Calculated properties

At the GGA-PBEsol level, GaAl₂As₃ (P3m1) (uniaxial strain ε = +1.6% along [1-100]) shows a V/N of 23 Å^3/atom.

At the GGA-PBEsol level, Ti₃SnO₈ (R-3) shows a ΔE_f of -2.6 eV per atom.

According to HSE, RuWO5 (I4mm) has a maximum spin magnetic moment on a single atom of 1.006 Bohr magnetons.

At the DFT-LDA level, ZrSiO₄ (Cmmm) (in the unit cell of TiSiO₄) shows a computed E_gap of 1.3 eV. As measured, unstrained ZrSiO4 (phase not stated) has a band gap of 6.5 eV (approximate).